elementary reaction Mo(acac)3(ads) + O(ads) → Mo(CH3C(O)CC(CH3)O)(acac)2(ads) + OH(ads) on the Mo(110) surface, acac: acetylacetonate; RPBE//rev-vdW-DF2 (remark: this method puts whole depositions too far uphill); ΔE_rxn (species adsorbed separately) 1.15 eV
elementary step SiF3I* → SiF2I* + F* on the Si-terminated (011) surface of PtSi (axes b < a < c); r2SCAN+rVV10//rev-vdW-DF2 (remark: not checked against measurements); ΔE_rxn (species adsorbed separately) -1.40 eV
the reaction CHCHCHCCHCHC* + O* → CCHCHCCHCHC* + OH* on Rh(211); r2SCAN+rVV10//rev-vdW-DF2 (remark: not checked against measurements; the slab's lower magnetic state isn't used); ΔE_rxn (species adsorbed separately) -0.71 eV
bare W(110), reaction HfCp(NMe2)3 → C11H22HfN3* + H* (by C-H scission; HfCp(NMe2)3 = (cyclopentadienyl)tris(dimethylamido)hafnium) at a full inhibitor layer of ethanethiol (bound by EtSH → C2H5S* + ½ H2; 6.1 per nm²), 1.48 nm² cell; r2SCAN+rVV10 (remark: not checked against measurements; a product has no bond to the surface, and might desorb); ΔE, separated reactants → adsorbed products 0.48 eV
α-cristobalite SiO2(101) with 4.9 single silanols per nm², reaction O-AlBr2* + H → O-AlBr* + HBr (ligand's removal by a hydrogen atom; following O-H* + AlBr3 → O-AlBr2* + HBr; the grafted Al is bonded to one O and one OH of the surface), 1.63 nm² cell; HSE06-D3(BJ)//r2SCAN+rVV10 (remark: not checked against measurements); reaction energy with reactants and products at infinite separation 0.94 eV; reaction energy from isolated reactants to adsorbed products (before desorption) 0.58 eV; desorption energy of the gas-phase product 0.36 eV
B–O bond scission of BO* to B* + O* over Ru(0001); r2SCAN+rVV10//rev-vdW-DF2 (remark: not checked against measurements); ΔE_rxn (species adsorbed separately) 0.24 eV
the reaction Ti(N(CH3)2)2N* + H* → Ti(N(CH3)2)N* + HN(CH3)2* on N/Ti-terminated TiN(100); rev-vdW-DF2 (remark: this method puts whole depositions too far uphill); ΔE_rxn (species adsorbed separately) 0.91 eV
the reaction Al(CH3CH(CH2)CH3)2I* → Al(CH3CH(CH2)CH3)2* + I* on Al/Sc-terminated Al3Sc(111); rev-vdW-DF2 (remark: this method puts whole depositions too far uphill; an adsorbate has partly split); ΔE_rxn (species adsorbed separately) -0.20 eV
H loss from SiHN(C(CH3)(NCH3))(CH3)* to give SiN(C(CH3)(NCH3))(CH3)* + H* on the Co(0001) facet; r2SCAN+rVV10//rev-vdW-DF2 (remark: not checked against measurements); ΔE_rxn (species adsorbed separately) -0.38 eV
2×1 reconstruction of the clean Ge(001) surface, reaction GeH2(g) → GeH2* (addition to dangling bonds; the Ge atom bridges the two sites) at neighbouring atoms of two dimers in one row (bare Ge and bare Ge), 2.56 nm² simulation cell; rev-vdW-DF2//r2SCAN+rVV10 (remark: not checked against measurements); reaction energy from separated reactants to product -2.15 eV
hydrogenated amorphous silicon carbonitride (SiCN:H) with 21% H (modelled as Si46N32C26H28), reaction Si-C + NH3 → Si-NH2 + H-C of one molecule with one Si-C bond, lowest found in a search over such bonds; PBE0-D3(BJ) on r2SCAN+rVV10 geometries (remark: the same calculation in r2SCAN+rVV10 missed its lab check on reaction energies; the glass is a bond-switching model; this glass's gap and easiest reactions may be those of defects); product-state energy with the free molecule plus empty glass as the zero of energy (negative = more stable) -1.18 eV
Si(001)-2×1 surface with a single subsurface Sb atom beneath the reactive site, otherwise clean, reaction H* + H* → H2(g) (recombinative desorption) at neighbouring atoms of two dimers in one row (Si-H and Si-H), 2.36 nm² simulation cell; RPBE//r2SCAN+rVV10 (remark: not checked against measurements); reaction energy to the separated products 1.63 eV; ΔE_r to the adsorbed product state, prior to desorption 1.64 eV; desorption energy of the gaseous product -0.01 eV
the reaction chain-C6* → CCCC* + C2* on Al-terminated Al3Ta(110), chain-C6: a chain of bare carbon atoms; RPBE//rev-vdW-DF2 (remark: not checked against measurements); ΔE_rxn (species adsorbed separately) 0.61 eV
reaction Mo((CH3)3CN)2(N(CH3)2)(NH2)* + H* → Mo((CH3)3CN)2(NH2)* + HN(CH3)2* on Mo/N-terminated β-Mo2N(001); RPBE//rev-vdW-DF2 (remark: this method puts whole depositions too far uphill; the program warned about an electronic state); ΔE_rxn (species adsorbed separately) 0.20 eV
dissociation of adsorbed CH3CHCH2 into adsorbed CH3CHCH and H on Cu(111); RPBE//rev-vdW-DF2 (remark: not checked against measurements); ΔE_rxn (species adsorbed separately) 0.65 eV
Si(001)-(2×1) with no spectator adsorbates around the reaction site, reaction CH3* + H* → CH4(g) (recombinative desorption) at the two atoms of one dimer (Ge-CH3 and Ge-H), 2.36 nm² simulation cell; rev-vdW-DF2//r2SCAN+rVV10 (remark: not checked against measurements; other bonds change too; the surface rearranged as it relaxed); reaction energy to the separated products 0.67 eV; ΔE_r to the adsorbed product state, prior to desorption 0.49 eV; desorption energy of the gaseous product 0.18 eV
β-Si3N4(0001) with 6.0 OH/nm² and 6.0 NH/nm², reaction aniline → NHPh* + H* (by N-H scission, opening one of the surface's Si-N bonds), 1.50 nm² periodic slab model; HSE06-D3(BJ)//r2SCAN+rVV10 (remark: not checked against measurements; the slab has a lower form); ΔE, separated reactants → adsorbed products 0.97 eV
hydroxyl-covered α-Al2O3(0001) surface bearing 15.3 bridging OH groups nm⁻², reaction O-H* + O-Hf(OH)3* → (O)2Hf(OH)2* + H2O (condensation; following O-H* + HfCl4 → O-HfCl3* + HCl and then O-HfCl3* + H2O → O-HfCl2(OH)* + HCl and then O-HfCl2(OH)* + H2O → O-HfCl(OH)2* + HCl and then O-HfCl(OH)2* + H2O → O-Hf(OH)3* + HCl; the grafted Hf is bonded to one O and two OH of the surface), 1.37 nm² simulation cell; rev-vdW-DF2//r2SCAN+rVV10 (remark: not checked against measurements); reaction energy to the separated products 1.56 eV; E_rxn to the isolated products, best site sampled 1.38 eV; ΔE_r to the adsorbed product state, prior to desorption 0.26 eV; desorption energy of the gaseous product 1.30 eV
H-covered Si(111), reaction H(g) + H* → H2(g) (abstraction by a radical) at a surface Si atom, 1.15 nm² cell; HSE06-D3(BJ)//r2SCAN+rVV10 with a CCSD(T) cluster correction (remark: not checked against measurements); energy of the separated products relative to the separated reactants -1.13 eV; reaction energy from separated reactants to adsorbed products, before desorption -1.16 eV; desorption energy of the gaseous product 0.03 eV
amorphous fluorinated silicon oxide (SiOF) with 7 at.% fluorine (simulation cell Si36F8O68), reaction Si-F + HBr → Si-Br + HF of one molecule with one Si-F bond, mean of representative bonds, n = 3; PBE0-D3(BJ) on r2SCAN+rVV10 geometries (remark: the same calculation in r2SCAN+rVV10 missed its lab check on reaction energies; the glass is a bond-switching model); ΔE_rxn (vs. free molecule + empty glass, by-product removed to the gas phase, negative = favourable) 0.63 eV
the reaction HfH* → Hf* + H* on Hf/N-terminated HfN(100); optB88-vdW//rev-vdW-DF2 (remark: this method puts whole depositions too far uphill; the program warned about an electronic state); ΔE_rxn (species adsorbed separately) 0.62 eV
dissociation of adsorbed CH3CH2CHC into adsorbed CH3CHCHC and H on Ir(211); rev-vdW-DF2 (remark: not checked against measurements); ΔE_rxn (species adsorbed separately) -0.60 eV
otherwise H-covered 4H-SiC(0001), reaction SiH4(g) → SiH3* + H* (dissociative adsorption) at two neighbouring top atoms (bare Si and bare Si), 0.98 nm² cell; HSE06-D3(BJ)//r2SCAN+rVV10 (remark: not checked against measurements; its electronic state is in doubt); reaction energy from separated reactants to product -3.36 eV
OH-terminated amorphous HfO2 (6.7 OH nm⁻²), reaction O-H* + HfCp(NMe2)3 → O-Hf(C5H5)(NMe2)2* + HNMe2 (HfCp(NMe2)3 = (cyclopentadienyl)tris(dimethylamido)hafnium) at a full inhibitor layer of bis(dimethylamino)dimethylsilane (bound by SiMe2(NMe2)2 + H* → SiC4H12N* + C2H7N; 1.7 per nm²), less one molecule per cell,, 1.19 nm² periodic slab model; HSE06-D3(BJ)//r2SCAN+rVV10 (remark: not checked against measurements; one patch of a glass that a learned potential made); ΔE, separated reactants → adsorbed products -1.64 eV; reaction energy between isolated reactants and isolated products -1.38 eV
TaF4* → TaF3* + F* on the N-terminated ε-TaN(10-11) surface; rev-vdW-DF2 (remark: this method puts whole depositions too far uphill); ΔE_rxn (species adsorbed separately) -0.59 eV
the reaction Al(C2H5)Cl2* → AlCl2* + C2H5* on Al-terminated γ-TiAl(110); r2SCAN+rVV10//rev-vdW-DF2 (remark: this method puts whole depositions too far uphill; the slab's lower magnetic state isn't used); ΔE_rxn (species adsorbed separately) 0.35 eV
the reaction Rh(CH3CH(CH2)CH3)Cl2* → RhCl2* + CH3CH(CH2)CH3* on Al/Rh-terminated RhAl(110); RPBE//rev-vdW-DF2 (remark: this method puts whole depositions too far uphill); ΔE_rxn (species adsorbed separately) -0.11 eV
elementary step *SiH2F → *SiH2 + *F on tetragonal-phase MoSi2(110) with mixed Mo/Si termination; rev-vdW-DF2 (remark: not checked against measurements); ΔE_rxn (species adsorbed separately) 0.13 eV
reaction HMe-amd* → Me-amd* + H* on Al/Ni-terminated NiAl(110), HMe-amd: N,N'-dimethylacetamidine, Me-amd: N,N'-dimethylacetamidinate; RPBE//rev-vdW-DF2 (remark: not checked against measurements); ΔE_rxn (species adsorbed separately) -0.73 eV
bond scission in adsorbed CH3 yielding CH2* + H* on the Ni/Si termination of NiSi(010) (Miller indices for b < a < c); RPBE//rev-vdW-DF2 (remark: not checked against measurements); ΔE_rxn (species adsorbed separately) 0.09 eV
Cu2O(100) surface bearing 5.6 bridging OH groups per nm², representing the native oxide of copper, reaction CoCp(CO)2 → Co(C5H5)(CO)* + CO (CoCp(CO)2 = dicarbonyl(cyclopentadienyl)cobalt), 1.43 nm² periodic slab model; rev-vdW-DF2//r2SCAN+rVV10 (remark: not checked against measurements; a structure isn't fully relaxed); ΔE, separated reactants → adsorbed products 0.61 eV; reaction energy between isolated reactants and isolated products 1.15 eV; desorption energy of the gaseous by-product 0.54 eV
SiClOH(a) → SiOH(a) + Cl(a) on the Si-terminated (110) face of Mo3Si; optB88-vdW//rev-vdW-DF2 (remark: not checked against measurements); ΔE_rxn (species adsorbed separately) 0.11 eV